an N dangling bond (backed by three Si) near the interface of Si3N4 on Si(111) (5.2 Å into the amorphous Si3N4 from interface 1, total charge 0, reaction: N-H → bare N + H on a nearby anion) was studied in HSE06 + transition-state theory with a kT/h prefactor (remark: one path at one site in one model; not checked against measurements), where its log10 of the ZPE-corrected forward rate constant in s⁻¹ at 125 °C equals 4.7, its log10 of the ZPE-corrected forward rate constant in s⁻¹ at 400 °C equals 8.3, its base-10 logarithm of the reverse rate constant (s⁻¹) including zero-point energy at 125 °C equals 8.3 and its base-10 logarithm of the reverse rate constant (s⁻¹) including zero-point energy at 400 °C equals 10.4. Within HSE06 + transition-state theory with a kT/h prefactor, a regular Si-O bond near the SiO2/4H-SiC(11-20) interface (0.2 Å into the 4H-SiC from interface 1, total charge 0, reaction: Si-O + H2O → Si-OH + H-O) (remark: one path at one site in one model; may include a change elsewhere in the stack; not checked against measurements) is found to have a log10 of the ZPE-corrected forward rate constant in s⁻¹ at 125 °C of -29.6 and a log10 of the ZPE-corrected forward rate constant in s⁻¹ at 400 °C of -12.0. an O vacancy near the interface of amorphous HfO2 on amorphous SiO2 (1.4 Å into the amorphous SiO2 from interface 2, total charge +1, reaction: H in the O vacancy → the vacancy + H on a nearby anion) was studied in HSE06 + transition-state theory with a kT/h prefactor (remark: one path at one site in one model; an end point may not be fully relaxed; may include a change elsewhere in the stack; more than one step, with one saddle converged; the reactants have a lower arrangement; not checked against measurements), where its log10 of the ZPE-corrected forward rate constant in s⁻¹ at 125 °C equals -25.1 and its log10 of the ZPE-corrected forward rate constant in s⁻¹ at 400 °C equals -9.3. a regular silicon–oxygen bond near the interface of SiO2 on GaN(1-100) (1.3 Å into the amorphous SiO2 from interface 1, total charge 0, reaction: among the atoms of Si-O + a free H atom, a step that forms O-H) was studied in LC-ωPBE + transition-state theory with a kT/h prefactor (remark: one path at one site in one model; a more direct path may be much lower; not checked against measurements), where its log10 of the ZPE-corrected forward rate constant in s⁻¹ at 125 °C equals -5.8 and its log10 of the ZPE-corrected forward rate constant in s⁻¹ at 400 °C equals 2.1. Within HISS + transition-state theory with a kT/h prefactor, a regular oxygen atom near the interface of SiO2 on silicon(110) (0.6 Å into the amorphous SiO2 from interface 2, total charge +1, reaction: H in a bond of the channel → H on the interface's O) (remark: one path at one site in one model; may include a change elsewhere in the stack; not checked against measurements) is found to have a log10 of the ZPE-corrected forward rate constant in s⁻¹ at 125 °C of -5.7, a log10 of the ZPE-corrected forward rate constant in s⁻¹ at 400 °C of 2.2, a base-10 logarithm of the reverse rate constant (s⁻¹) including zero-point energy at 125 °C of -2.9 and a base-10 logarithm of the reverse rate constant (s⁻¹) including zero-point energy at 400 °C of 3.8. near-interface regular Si–O bond, a-La2O3 on a-SiO2 (2.7 Å into the amorphous SiO2 from interface 1, total charge 0, reaction: Si-O + HCl → Si-Cl + H-O) was studied in RPBE + transition-state theory with a kT/h prefactor (remark: one path at one site in one model; not checked against measurements), where its log10 of the ZPE-corrected forward rate constant in s⁻¹ at 125 °C equals -27.6, its log10 of the ZPE-corrected forward rate constant in s⁻¹ at 400 °C equals -10.8, its base-10 logarithm of the reverse rate constant (s⁻¹) including zero-point energy at 125 °C equals -32.6 and its base-10 logarithm of the reverse rate constant (s⁻¹) including zero-point energy at 400 °C equals -13.8. an Ga3≡N• dangling bond near the SiO2/polar Al0.25Ga0.75N interfaces (0.9 Å into the Al0.25Ga0.75N from interface 2, the N face, (000-1), of Al0.25Ga0.75N against SiO2, total charge 0, reaction: N-H → bare N + H on a nearby anion) was studied in RPBE + transition-state theory with a kT/h prefactor (remark: one path at one site in one model; not checked against measurements), where its log10 of the ZPE-corrected forward rate constant in s⁻¹ at 125 °C equals 2.0 and its log10 of the ZPE-corrected forward rate constant in s⁻¹ at 400 °C equals 6.7. Si_2O≡Si dangling bond near the Si(001)/HfSiO4 interface (0.6 Å into the Si from interface 2, the lower (001) face of Si against HfSiO4, total charge 0, reaction: Si-F + H2O → Si-OH + HF) was studied in HISS + transition-state theory with a kT/h prefactor (remark: one path at one site in one model; not checked against measurements), where its log10 of the ZPE-corrected forward rate constant in s⁻¹ at 125 °C equals -12.4, its log10 of the ZPE-corrected forward rate constant in s⁻¹ at 400 °C equals -1.8, its base-10 logarithm of the reverse rate constant (s⁻¹) including zero-point energy at 125 °C equals -0.1 and its base-10 logarithm of the reverse rate constant (s⁻¹) including zero-point energy at 400 °C equals 5.4. Within r2SCAN+rVV10 + transition-state theory with a kT/h prefactor, an In dangling bond (backed by two P and one O) near the interface of Al2O3 on In-terminated InP(001) (0.4 Å into the InP from interface 2, the lower cation-terminated (001) face of InP against Al2O3, total charge 0, reaction: In-H + H′2 → In-H′ + HH′) (remark: one path at one site in one model; not checked against measurements) is found to have a log10 of the ZPE-corrected forward rate constant in s⁻¹ at 125 °C of 5.0 and a log10 of the ZPE-corrected forward rate constant in s⁻¹ at 400 °C of 8.5.